NaPSe2 in C2/m; r2SCAN; mean distance d_avg of the 6 nearest atoms from the Na site 3.008 Å
AuNaTe4 in P2/c; r2SCAN; mean distance d_avg of the 6 nearest atoms from the Na site 3.269 Å